Calculations on baddeleyite-type HfO2 with HSE06@PBE yield a computed band gap of 5.91 eV. In the lab, HfO2 (P21/c) shows a band gap of 6.0 eV (monoclinic, approximate).

Calculations on a 2D sheet of HfSSe with HSE06 yield a computed band gap of 1.36 eV.

Calculations on Sc3GaO6 (space group R3) (at 12 GPa) with LDA yield a computed band gap of 4.50 eV.

With PBE, we obtain for SnGeSb4Te8 (space group C2/m) (-2.4% biaxial strain in the (100) plane, other dimensions held) a computed band gap of 0.00 eV.

With GFN1-xTB (tight binding), we obtain for ordered WS0.75Se1.25 (space group #8) (-1.5% uniaxial strain parallel to [010]) a computed band gap of 1.45 eV.

With rev-vdW-DF2, we obtain for TaMoS2Se2 (space group #187) a computed band gap of 0.00 eV.

With RPBE, we obtain for monoclinic Na2CO3 a computed band gap of 3.86 eV.

Calculations on ordered In0.5Al0.5As (space group #156) (+1.2% uniaxial strain parallel to [0001]) with HSE06@PBE yield a computed band gap of 1.06 eV.

Calculations on a 2D sheet of GeBiSbS4 with HSE06 (remark: doubtful: the step to a band edge, which was taken from another method's bands, may not hold here) yield a computed band gap of 0.49 eV.

Calculations on KH2PO3Te (space group #8) ([010] axis strained by +2.4%, remaining dimensions unchanged) with HSE06@PBE yield a computed band gap of 4.06 eV.

Calculations on HfZrSnSe6 (space group #156) ((0001) biaxial strain, ε = -1%) with PBE0@PBE yield a computed band gap of 1.59 eV.

With HSE06+D3(BJ), we obtain for cubic Rb3Bi a computed band gap of 0.56 eV.

With AM05, we obtain for ScTaIn2As2 (space group #22) a computed band gap of 0.00 eV.

Calculations on Ca3SiGe5 (space group R3) with LDA yield a computed band gap of 0.00 eV.

Calculations on ordered Mg0.5Zn0.5O (space group #166) with HSE06@PBE yield a computed band gap of 4.46 eV. When Mg0.5Zn0.5O (alloy) is measured, the band gap is 4.5 eV (film, metastable solid solution).

Calculations on Na3PaF8 (space group I4/mmm) with r2SCANh yield a computed band gap of 6.08 eV.

With LDA, we obtain for RuNiCu (space group Fmm2) (at 15 GPa) a computed band gap of 0.00 eV.

Calculations on WNb3Se7Te (space group #156) ((0001) biaxial strain, ε = -1.5%) with vdW-DF2 yield a computed band gap of 0.00 eV.

Calculations on InAl5N6 (space group #8) with revTPSS yield a computed band gap of 2.47 eV.

Calculations on ordered W0.5Mo0.5 (space group #65) ((010) biaxial strain, ε = -1.5%) with PBE yield a computed band gap of 0.00 eV.

Calculations on β-MnO2 (space group #136) ([001] axis strained by +2%, remaining dimensions unchanged) with revPBE yield a computed band gap of 0.00 eV. As measured, unstrained MnO2 (β, P42/mnm) has a band gap of 0.26 eV.

Calculations on TaVCN (space group #25) (at p = 4 GPa) with revPBE yield a computed band gap of 0.00 eV.

With HSE06+D3(BJ), we obtain for zinc-blende AlP (space group F-43m) a computed band gap of 2.31 eV. In the lab, it shows a band gap of 2.41 eV (zincblende, 298 K, indirect).

Calculations on Hf3CN2 (space group #164) with WC yield a computed band gap of 0.00 eV.